Calculated properties

H interstitial in 1:1:4 (In:Ga:Zn) amorphous In-Ga-Zn oxide, model 2 (156 atoms/cell), Fermi level at EC, reservoir ½H₂ | HSE06 (relaxed in HSE06) (remark: a learned potential made the glass; not checked against measurements) | E_f at the most stable site (q = +1) -1.29 eV | defect formation energy at the lowest-energy site (q = -1, only the hydride counted for q = -1) 0.73 eV
adlayer of TiCp on Si-terminated TiSi(210) (axes b < c < a), in-plane cell area 1.95 nm² | rev-vdW-DF2 | φ (coverage 0.5 nm⁻²) 4.23 eV | q_Bader per adsorbate (average, 0.5 nm⁻²) 0.56 e | φ (coverage 1.0 nm⁻²) 3.90 eV | q_Bader per adsorbate (average, 1.0 nm⁻²) 0.43 e | φ (coverage 1.5 nm⁻²) 3.74 eV | q_Bader per adsorbate (average, 1.5 nm⁻²) 0.44 e
gas-phase silyl group transfer between RhH(CO)₄ and SiH₄ producing Rh(SiH₃)(CO)₄ and H₂ | r²SCAN-D4//ωB97X-D3(BJ) (remark: not checked against measurements) | molar reaction enthalpy ΔrH at T = 298 K -35.0 kJ/mol
5-atom gold nucleus on the clean α-Al₂O₃(0001) surface, putative global minimum, unreacted with the surface | DFT (PBEsol) (remark: the same calculation in r2SCAN+rVV10 missed its lab check; the flat form isn't level) | average adatom–adatom binding energy per atom of the cluster, isolated-adatom reference (positive = attractive) 1.46 eV | E_detach (one atom to an isolated adatom) 1.44 eV | E_form per atom (vs. bulk metal) 1.27 eV | average binding energy per atom of the supported cluster, free-atom reference (positive = bound) 2.47 eV | reaction energy for dissociation into adsorbed fragments of 3 and 2 atoms 1.03 eV
AbA/BcB/CaC-stacked 3-layer WS₂, site letters run upward, anions uppercase, external field D/ε0 measured along the upward normal, nuclei fixed, step = V_above − V_below in vacuum once the external field's own potential is taken out | HSE06 on r²SCAN+rVV10 geometries (remark: not checked against measurements) | electrostatic potential step at D/ε0 = -2 V/nm -3121.6 mV | electrostatic potential step at D/ε0 = 0 V/nm -97.0 mV | electrostatic potential step at D/ε0 = 2 V/nm 2927.3 mV
Si₀.₅Ge₀.₅(100)-(2×1) slab with every dimer atom bonded to a single H, etch step (*Ge)2(*SiH)GeF + HF(g) → (*Ge)2GeF2 + *SiH2 (HF breaking the Ge-Si dimer bond), surface area of 1.22 nm² per cell | transition-state theory on rev-vdW-DF2//r²SCAN+rVV10 (remark: r2SCAN+rVV10 missed its lab check on barriers; one random arrangement of the alloy) | lg(r/s⁻¹) per free surface site at 25 °C, starting from the gas at a pressure of 1 Torr -12.9 | lg(r/s⁻¹) per free surface site at 250 °C, starting from the gas at a pressure of 1 Torr -6.0 | lg(r/s⁻¹) per free surface site at 600 °C, starting from the gas at a pressure of 1 Torr -2.2 | base-10 logarithm of the forward rate constant in s⁻¹ at 25 °C, with the adsorbed state as the initial state -9.7 | base-10 logarithm of the forward rate constant in s⁻¹ at 250 °C, with the adsorbed state as the initial state -0.1 | base-10 logarithm of the forward rate constant in s⁻¹ at 600 °C, with the adsorbed state as the initial state 5.1
amorphous In-Ga-Zn oxide (In:Ga:Zn = 3:1:1), O atom (bonded to 3 In at 2.06 to 2.21 Å), defect-free, quenched sample 4 | r²SCAN with semicore states (remark: such values missed their lab check; a learned potential made the glass; the sign means little, as η is near 1) | oxygen-17 quadrupolar coupling C_Q 3.74 MHz
fifth transition state in the aqueous cleavage of the Si-N bond of SiF3-N(SiH3)2 (a cluster model of silicon nitride) by water (helped by ethylenediamine), 3 further explicit waters, etchant at 1 mol/L, associative path; at this point: Si-N breaks | ωB97M-V/SMD//B3LYP-D4 | bond order (Wiberg) of the Si–N linkage to the departing fragment 0.15 | intrinsic atomic orbital (IAO) charge on the Si center 1.95 e | intrinsic atomic orbital (IAO) charge of the departing nitrogen -1.16 e